[r²SCAN+rVV10] tetragonal Al3 Nb1 Rh2 (space group P4/mmm, no. 123), +2% biaxial strain in (001), no Poisson relaxation: density of states within about 0.2 eV of the Fermi level = 0.389 states/eV per atom, energy relative to the unstrained cell = 15.04 meV/atom, mean in-plane stress, positive in tension = 8.105 GPa
[TPSS] tetragonal In1 Mg3 N3 (space group P4/mmm, no. 123): density of states within about 0.2 eV of the Fermi level = 0.398 states/eV per atom
[HSE06 hybrid DFT] orthorhombic C4 Hf2 Mo1 Zr1 (space group Pmmm, no. 47), in the Ti2ZrMoC4 lattice: density of states within about 0.2 eV of the Fermi level = 0.269 states/eV per atom
[vdW-DF-cx] rhombohedral Ge4 Pb3 Si1 (space group R3m, no. 160): density of states within about 0.2 eV of the Fermi level = 0.303 states/eV per atom